GAM gives BeLa<sub>3</sub>CrS<sub>7</sub> [#173] (remark: not the ground state) a largest spin moment on one atom of 3.163 μB.

r2SCAN+D3(BJ) predicts that Cs<sub>2</sub>IrOCl<sub>5</sub> [#63] has a largest spin moment on one atom of 0.832 μB.

LDA+U predicts that NiTaO4 [I41md] has a largest spin moment on one atom of 1.032 μB.

AM05 gives CuNi3V4O14 [P1] a largest spin moment on one atom of 1.529 μB.

r²SCAN gives a (100)-oriented Cl1 Mo1 O5 P1 Rb1 surface [P4/nmm] (12.9 Å thick film) a largest spin moment on one atom of 0.881 μB.

PBEsol gives the scheelite gadolinium orthoniobate(0 0 1) surface (t<sub>film</sub> = 11.0 Å) a largest spin moment on one atom of 6.872 μB.

r2SCAN+rVV10 predicts that βII-dilithium manganese silicate has a largest spin moment on one atom of 4.215 μB.

PBEsol predicts that neutral lithium in an interstitial position (Li<sub>i</sub>) in CsSnF<sub>2</sub>Br [#8] (supercell size: 35 atoms) (remark: doubtful) has a largest spin moment on one atom of 0.096 μB.

PBEsol gives K2H6CoP2O8 [C2/m] a largest spin moment on one atom of 2.566 μB.

PBEsol predicts that Rb<sub>2</sub>MnCl<sub>6</sub> [#225] has a largest spin moment on one atom of 2.789 μB.

HSE06 gives Cs2ScCoBr6 [P-3m1] a largest spin moment on one atom of 1.948 μB.

HSE06+D3(BJ) predicts that V<sub>2</sub>Pt<sub>3</sub>S<sub>3</sub>Se<sub>7</sub> [#8] has a largest spin moment on one atom of 1.261 μB.

BEEF-vdW predicts that MgFeF<sub>4</sub> [#15] has a largest spin moment on one atom of 3.677 μB.

PBEsol gives the MnPt<sub>4</sub>Ni<sub>5</sub>(1 0 1) surface [#83] (t<sub>film</sub> = 9.2 Å) (remark: doubtful: the result may have an error that comes from the set-up or the analysis) a largest spin moment on one atom of 3.449 μB.

LDA gives the neutral silicon vacancy (V<sub>Si</sub>) (site 4 of 5) in Ge<sub>9</sub>Si<sub>5</sub> [#8] (supercell size: 42 atoms) a largest spin moment on one atom of 0.000 μB.

r²SCAN gives H5 Mn1 Rb3 [I4/mcm] (remark: not the ground state) a largest spin moment on one atom of 3.680 μB.

r²SCAN predicts that Na2MnSnSe4 [P-4] has a largest spin moment on one atom of 4.403 μB.

SOGGA predicts that the NpAl<sub>4</sub>(1 0 0) surface [#74] (t<sub>film</sub> = 8.8 Å) (remark: not the ground state) has a largest spin moment on one atom of 3.895 μB.

HSE06 predicts that TaNb2MoCo8 [Cm] (remark: doubtful: the cells may be in different spin or electronic states, so their differences needn't come from the stated change) has a largest spin moment on one atom of 2.160 μB.

HISS gives V<sub>2</sub>AgO<sub>6</sub> [#2] a largest spin moment on one atom of 0.620 μB.

r2SCAN+rVV10 predicts that weberite-type Na<sub>2</sub>NiGaF<sub>7</sub> (remark: not the ground state) has a largest spin moment on one atom of 1.758 μB.

MVS gives iodine incorporated on the tellurium sublattice (I<sub>Te</sub>) in Cs<sub>6</sub>OTe<sub>2</sub> [#147] (1 of 6 replaced) a largest spin moment on one atom of 0.009 μB.

r2SCAN+rVV10 predicts that the NaMgCuF<sub>6</sub>(11-20) surface [#149] (t<sub>film</sub> = 7.7 Å) (remark: doubtful: the run may have ended in a false, metastable or unconverged electronic or spin state) has a largest spin moment on one atom of 1.225 μB.

r2SCAN0 predicts that a neutral As vacancy (site 1 of 3) in TeAs2 [P-3m1] (63-atom cell) has a largest spin moment on one atom of 0.076 μB.